DFT results

Au1 Ga1 Te2 [No. 156] by DFT-LDA → lattice parameter a 4.381 Å, c 7.042 Å, crystal density 7.403 g/cm^3, mean NN distance 2.630 Å, shortest interatomic distance d<sub>min</sub> 2.583 Å
hexagonal BaTiO<sub>3</sub>, Fe<sub>Ti</sub> (site 2 of 2), 1 in 6 by GGA-PBE → lattice parameter a 5.753 Å, c 14.01 Å, average distance from the impurity site to the 6 nearest atoms 1.992 Å, volumetric strain based on volume per atom -0.605 %
Ag4 Na4 S1 Se1 Te2 [No. 107], Cd<sub>Ag</sub>, 1 in 8 by GGA-PBEsol → lattice parameter a 6.129 Å, c 14.74 Å, average distance from the impurity site to the 10 nearest atoms 3.027 Å, volumetric strain based on volume per atom 2.336 %
ordered Ga<sub>0.6</sub>Al<sub>0.4</sub>P [No. 160] by GGA-PBE → lattice parameter a 3.894 Å, c 47.66 Å, crystal density 3.328 g/cm^3, mean NN distance 2.382 Å, shortest interatomic distance d<sub>min</sub> 2.381 Å